V3Ag2 [I4/mmm, #139] | PBEsol | formation energy 0.13 eV/atom